First-principles data

CoAsO4 in Imma | r2SCAN+U | density: 5.11 g/cm³
PrRe2Os2B4 in P-4 | PBE | volume: 13.1 Å³/atom
Rb3LaSb2 in Ibam | HSE06 | calculated least direct gap: 1.52 eV
MnCrS2 in Pnnm | r2SCAN | calculated least direct gap: 0.55 eV
CoRh2GeO6 in R3 | r2SCAN+U (remark: the magnetic order is undecided) | net moment: 0.30 μB/atom
NaOsWO6 in P21/m | r2SCAN+rVV10 | density: 7.65 g/cm³ | energy above competing phases: 17 meV/atom | cohesive energy: 5.77 eV/atom | states at Fermi level: 0.13 per eV per atom
Tl2HgO2 in P-3m1 | PBEsol | energy of formation: -0.52 eV/atom
RbInMo2O8 in P-3 | r2SCAN | net moment: 0.00 μB/atom
Dy2O3 in R-3c | HSE06 (remark: 4f levels left out) | calculated band gap: 5.87 eV; vs lab value: Dy2O3 (Ia-3): band gap = 5.0 eV
NaAu3HfSe4 in P-43m | r2SCAN+rVV10 | density: 7.80 g/cm³ | energy above competing phases: 185 meV/atom | cohesive energy: 3.95 eV/atom
chalcopyrite LiInTe2 | HSE06 | net moment: 0.00 μB/atom
NdPS4 in I41/acd | r2SCAN | energy of formation: -1.26 eV/atom